Crystal & Space group & Method & Remark & Mixing enthalpy with respect to Fm-3m Fe$_9$Se$_8$ and Fm-3m Fe$_9$S$_8$ [meV per atom] \\
\hline
Fe9Se4S4 & I4/mmm & SOGGA & doubtful: it includes the strain energy of another functional's geometry & 6.979 \\